## Cl adatom on Ru(10-11), 1.5 Cl atoms/nm², most stable site
rev-vdW-DF2 results
largest displacement of a host atom: 0.06 Å
strain energy of the host lattice: 0.06 eV

## Al on Si's site near the interface of SiO2 on Si(001) (model 3), 1.6 Å into the amorphous SiO2 from interface 2, at a site bonded to 4 O
HISS results
remark: one site in one model; shallow levels aren't counted
stable charge across the gap of Si: -1 e

## the aqueous conversion of [Mn(C2H7NO)(OH)(H2O)3]⁺ (octahedral, sextet, ligand bound by 1 alcohol OH and 1 amine N, protonated at coordinated alcohol O) to [Mn(C2H7NO)(OH)(H2O)4]⁺ (octahedral, sextet, ligand bound by 1 amine N, protonated at alcohol O), balanced by liquid water; ligand, in any protonation state: ethanolamine
PBE0-D3(BJ)/SMD//B3LYP-D4 with no outer waters results
remark: not checked against measurements
standard Gibbs energy change at 25 °C: -1.2 kJ/mol

## amorphous oxide with a metal composition of In:Ga:Zn = 1:1:4, O atom (neighbours Ga at 1.96 Å (which has 4 O), Zn at 1.97 Å (4 O), Zn at 2.14 Å (4 O), Zn at 2.14 Å (4 O); 1.78 Å from the defect) at an O vacancy (charge +2; the missing O was bonded to 1 Ga and 3 Zn; nearest metals Ga at 1.8 Å, Zn at 2.0 Å, Zn at 2.3 Å, Zn at 2.5 Å and Ga at 2.9 Å)
r2SCAN ΔSCF results
remark: not checked against measurements; a learned potential made the glass; without the cell's charged background, about 0.2 eV higher per unit of positive charge
core-level O 1s binding-energy shift (relative to its element's mean in the defect-free film): 0.63 eV

## fluorinated beta-Ga2O3(010), 11.6 F/nm², ligand transfer F* + SiCl2(CH3)2 → Cl* + SiFCl(CH3)2, which hands Cl to a top Ga atom (originally bonded to 3 F and 2 O), 1.37 nm² cell
RPBE//r2SCAN+rVV10 results
remark: not checked against measurements; the ligand ends on another atom; the surface is metastable, as it has a lower form
reaction energy (from the separated reactants to the separated products): -0.61 eV
desorption energy of the gaseous product: -0.65 eV

## (0001)-oriented 4H-SiC with a single OH attached to every outermost silicon atom, F atom (in F5W; bonded to W) of the adsorbed product of the step O-H* + WF6 → O-WF5* + HF, coverage 1.02 per nm²
r2SCAN+rVV10 results
remark: an idealized termination; the product may have lower forms
bond length F-W: 1.86 Å
height above the adsorbate-free surface's top heavy atom: 3.8 Å

## Ge(100)-(2×1), with one F on each dimer atom, etch step (*Ge)2(*GeF)GeF + H2O(g) → (*Ge)2GeF(OH) + *GeHF (H2O breaking the Ge-Ge dimer bond), 1.28 nm² cell
r2SCAN+rVV10 results
zero-point correction to the activation barrier (from the adsorbed state): -0.15 eV
zero-point correction to the transition-state energy (relative to the separated reactants): -0.07 eV
zero-point correction to the adsorption energy before reaction: 0.08 eV
zero-point correction to the reaction energy (from the separated reactants to the product): -0.01 eV

## clean TiN(100), Cl atom (bonded to Si, and to Ti of the surface; one of 2 alike) of intact adsorbed SiCl2, coverage 0.86 per nm²
PBEsol ΔSCF on r2SCAN+rVV10 geometries results
remark: its lab check passed, but had no case like this
core-level Cl 2p3/2 binding energy (from the Fermi level, calibrated to one measured line): 199.87 eV

## gaseous Ru(chd)(CO), name: carbonyl(1,3-cyclohexadiene)ruthenium
binary-encounter-Bethe (BEB) theory on G0W0 levels//ωB97X-D3(BJ) results
remark: not checked against measurements
peak total electron-impact ionization cross section: 26.6 Å²
electron energy at the peak of the ionization cross section: 72 eV

## otherwise clean Ge(001)-2×1, reaction Br* + H* → HBr(g) (recombinative desorption) at facing atoms of two dimer rows (Ge-Br and Sn-H), 2.56 nm² cell
transition-state theory on rev-vdW-DF2//r2SCAN+rVV10 results
remark: r2SCAN+rVV10 missed its lab check on barriers; the products lie above the transition state
log10 of the rate constant of crossing the barrier in s⁻¹ (300 °C): 6.4
log10 of the rate constant of crossing the barrier in s⁻¹ (400 °C): 7.4
log10 of the rate constant of crossing the barrier in s⁻¹ (500 °C): 8.1

## amorphous HfO2 with 6.7 F atoms/nm², F atom (bonded to Cl; F-Cl 1.70 Å) of intact adsorbed ClF3, coverage 0.84 per nm²
r2SCAN ΔSCF on r2SCAN+rVV10 geometries results
remark: not checked against measurements; one small patch, and a learned potential made the glass; the surface is metastable, as it has a lower form; partly dissociated, with a bond stretched by over 18%; at best metastable, as a reacted form is lower
initial-state part of the F 1s shift (relative to F bonded to Cl in gaseous ClF3, 1.61 Å from its heavy neighbour): -1.82 eV

## C substituting for O, with H added, near the a-HfO2/a-In2O3 interface, 2.3 Å into the amorphous In2O3 from interface 1
HSE06 hybrid DFT results
remark: one site in one model; shallow levels aren't counted; the passivant doesn't stay bonded at the defect; includes a wider rearrangement of the stack; its depth differs with its charge
stable charge across the gap of amorphous In2O3: 7 e

## uncovered (111) face of iridium, surface Ir atom (bonded to H and 9 Ir; level with the adsorbate-free surface's top heavy atom; one of 3 alike) beside reacted SiH2(NMe2)2 (split into C4H12N2Si (on Ir) and 2 × H (on Ir)), coverage 0.98 per nm²
RPBE ΔSCF on r2SCAN+rVV10 geometries results
remark: its lab check passed, but had no case like this; other products may be lower
core-level Ir 4f7/2 binding energy (from the Fermi level, calibrated to one measured line): 60.37 eV
core-level Ir 4f7/2 binding-energy shift (relative to the substrate's own line): -0.44 eV

## amorphous gallium-zinc oxide (1:5 Ga:Zn), O atom (bonded to 4 Zn; 3.15 Å from the defect) at an O vacancy (charge 0; the missing O was bonded to 5 Zn; nearest metals Zn at 1.9 Å, Zn at 2.0 Å, Zn at 2.1 Å, Zn at 2.4 Å and Zn at 2.6 Å)
r2SCAN meta-GGA results
remark: not checked against measurements; a learned potential made the glass; with the core hole its sign may differ
initial-state O 1s binding-energy shift (relative to its element's mean in the defect-free film): 0.36 eV
initial-state O 1s binding-energy shift (relative to the same atom without the defect): 0.19 eV

## substitutional Ta on the Ti site in amorphous Ti35Al15N50, mean over sites
RPBE on r2SCAN geometries results
remark: not checked against measurements; a learned potential made the glass
substitution energy (against bulk Ta and bulk Ti): 1.13 eV

## NH3-facilitated water attack on cluster-modeled SiGe (Si(OH)3-GeH3) with Si-Ge bond rupture in an aqueous medium, 3 further explicit waters, etchant at 1 mol/L, associative path
PBE0-D3(BJ)/SMD//B3LYP-D4 results
remark: this method missed its lab check
Gibbs energy of the product complex relative to the separated reactants (25 °C): -60.7 kJ/mol

## gas-phase dissociative ionization e⁻ + MoO2(NH2)(iPr-amd) → MoO(NH2)(iPr-amd)⁺ + O + 2 e⁻, iPr-amd: N,N'-diisopropylacetamidinato
PBE0-D3(BJ)//ωB97X-D3(BJ) results
remark: not checked against measurements
thermochemical threshold energy at 0 K: 11.38 eV

## rutile germanium dioxide (space group P4_2/mnm), N_O–N_O complex, in its lowest form at each charge
DD-r2SCAN results
remark: not checked against measurements
lowest principal value of the elastic dipole (positive if it expands the crystal) (charge +2, Fermi level at the valence band top): 13.0 eV
middle principal value of the elastic dipole (positive if it expands the crystal) (charge +2, Fermi level at the valence band top): 17.7 eV
highest principal value of the elastic dipole (positive if it expands the crystal) (charge +2, Fermi level at the valence band top): 27.7 eV

## CH4 adsorbed on Ru/Si-terminated CsCl-type RuSi(110) precovered with 8.2 CH3 per nm², 0.97 nm² cell
RPBE//rev-vdW-DF2 results
remark: the same calculation in rev-vdW-DF2 missed its lab check on clean surfaces; the surface itself rearranges
adsorption energy (negative if bound): 0.06 eV
change in adsorption energy from the clean surface (positive if weaker): -0.02 eV

## H interstitial near the SiO2–Ge(001) interface, 5.6 Å into the amorphous SiO2 from interface 2, bonded to 1 O at charge +1, bonded to 1 Si at charge -1, Fermi level at the VBM of Ge, against H2 molecules
r2SCAN meta-GGA results
remark: one site in one model; not checked against measurements
formation energy (charge 0): 2.43 eV
formation energy (charge -1): 2.27 eV

## reactant-side complex along the gas-phase abstraction path from Ta(CH3O)5 + NH2 to Ta(CH3O)4(HCHO) + NH3, doublet
PBE0-D3(BJ)//ωB97X-D3(BJ) results
remark: not checked against measurements
enthalpy at 298 K relative to the separated reactants: -56.5 kJ/mol

## cubic AlOs (space group Pm-3m), I at a vacancy trap on the Os sublattice, I next to 8 Al and 6 Os, including the vacancy's formation, I taken from I2 gas, removed Os referred to the pure element
r2SCAN+rVV10 on rescaled r2SCAN geometries results
remark: not checked against measurements
solution energy (without zero-point energy): 4.23 eV
solution energy (with zero-point energy from r2SCAN): 4.25 eV

## wurtzite Al0.67Sc0.33N(0001) capacitor with shorted VN(001) electrodes, 8 cation planes thick, ordered alloy with zigzag chains of the rarer cation, rock-salt VN strained to fit the film, abrupt single-domain model, at the interface that the polarization points away from
r2SCAN+rVV10 results
remark: not checked against measurements
areal density of contacts from the film's Sc to the electrode's V: 12.1 per nm²
shortest length of contacts from the film's Sc to the electrode's V: 2.90 Å
mean length of contacts from the film's Sc to the electrode's V: 3.16 Å
areal density of contacts from the film's Al to the electrode's V: 14.5 per nm²
shortest length of contacts from the film's Al to the electrode's V: 3.00 Å
mean length of contacts from the film's Al to the electrode's V: 3.13 Å

## amorphous oxide with a metal composition of In:Ga:Zn = 3:1:2, O atom (bonded to 1 Ga and 3 Zn; 3.72 Å from the defect) at an O vacancy holding one H (charge -1; as H on metal; the missing O was bonded to 3 In; nearest metals In at 1.9 Å, In at 2.2 Å, In at 2.2 Å, Zn at 3.5 Å and Zn at 3.5 Å)
r2SCAN meta-GGA results
remark: not checked against measurements; a learned potential made the glass; it may ionize in a larger cell; metals trap two of the electrons, and in HSE06 such forms are almost never as stable as charge +1; includes a lasting rearrangement of the glass; without the cell's charged background, about 0.2 eV higher per unit of positive charge; with the core hole its sign may differ
initial-state O 1s binding-energy shift (relative to its element's mean in the defect-free film): -0.15 eV
initial-state O 1s binding-energy shift (relative to the same atom without the defect): 0.12 eV